formula	symmetry	case	theory	remark	result
tetragonal AgAl2CuTe4	I-42m, no. 121	-	r2SCAN meta-GGA	-	mean electron mass 0.14 m_e
monoclinic Ag2MgSSe3Si	Cm, no. 8	(0 1 0) surface plane, film thickness 4.1 Å	r2SCAN+SOC	doubtful: it includes the strain energy of another functional's geometry	surface energy 0.41 J/m2